{"formula": "CaVSb2O8", "sg": "Cmmm, no. 65", "xc": "r²SCAN+U and HSE06", "highest polar LO phonon frequency [cm⁻¹]": 858}
{"formula": "β-sodium bisulphate", "case": "electrons as charge carriers", "xc": "HSE06 with spin–orbit coupling", "Seebeck coefficient at 600 K and a carrier concentration of 1e+18 cm⁻³ [μV K⁻¹]": -504, "Seebeck coefficient at 600 K and a carrier concentration of 1e+19 cm⁻³ [μV K⁻¹]": -308, "Seebeck coefficient at 600 K and a carrier concentration of 1e+20 cm⁻³ [μV K⁻¹]": -131}
{"formula": "Pb4IF7", "sg": "Cmcm, no. 63", "xc": "HSE", "ε∞": 3.82, "refractive index": 1.96, "birefringence": 0.082, "electronic zero-frequency reflectivity R(0)": 0.105, "electronic contribution to the polarizability [Å³ per formula unit]": 26.5}
{"formula": "W3MoSe2S6", "sg": "P-6m2, no. 187", "xc": "r²SCAN+rVV10 and r²SCAN", "Raman shift Δν̃ of the most intense peak [cm⁻¹]": 351, "area percentage of the strongest Raman peak": 29, "Raman efficiency (strongest line) [×10⁻⁹ per cm per sr]": 1300, "summed Raman efficiency ΣS_i (all peaks) [×10⁻⁹ per cm per sr]": 4600, "average electronic permittivity εel": 11.29}
{"formula": "SrIn2O4", "sg": "Fd-3m", "xc": "r²SCAN", "ε∞": 3.79, "lattice contribution to the static dielectric constant": 5.72, "refractive index": 1.95, "birefringence": 0.000, "electronic zero-frequency reflectivity R(0)": 0.103, "electronic contribution to the polarizability [Å³ per formula unit]": 12.2}
{"formula": "Ag2AlSbS4", "sg": "P1", "xc": "r²SCAN", "ε∞": 7.44, "lattice contribution to the static dielectric constant": 7.55, "refractive index": 2.73, "birefringence": 0.398, "electronic zero-frequency reflectivity R(0)": 0.215, "electronic contribution to the polarizability [Å³ per formula unit]": 29.8}
{"formula": "cubic sodium tetraselenophosphate", "xc": "r²SCAN", "ε∞": 4.71, "lattice contribution to the static dielectric constant": 6.62, "refractive index": 2.17, "birefringence": 0.000, "electronic zero-frequency reflectivity R(0)": 0.136, "electronic contribution to the polarizability [Å³ per formula unit]": 25.7}
{"formula": "Li2In2GeS6", "sg": "Cc, no. 9", "case": "electrons as charge carriers", "xc": "HSE06 with spin–orbit coupling", "Seebeck coefficient at 600 K and a carrier concentration of 1e+18 cm⁻³ [μV K⁻¹]": -479, "Seebeck coefficient at 600 K and a carrier concentration of 1e+19 cm⁻³ [μV K⁻¹]": -284, "Seebeck coefficient at 600 K and a carrier concentration of 1e+20 cm⁻³ [μV K⁻¹]": -117}